formula & system & functional & remark & nearest surface Ta distance from adsorbate Al [Å] & minimum Al-Al bond length between adsorbate and surface [Å] & max. Al-C bond length (adsorbate) [Å] & d(C–H) in the adsorbate [Å] \\
\hline
Al(CH$_{3}$)$_{2}$ adsorbed on the CH$_{3}$-precovered Al-terminated Al$_{3}$Ta(110) surface (8.6 CH$_{3}$/nm²) & slab area 1.4 × 10⁻¹⁴ cm² per cell & rev-vdW-DF2 & the surface itself rearranges; the layer rearranges into a lower form than its reference; an adsorbed state may be short-lived; the layer has a lower arrangement that the search missed & 2.84 & 2.91 & 2.02 & 1.10 \\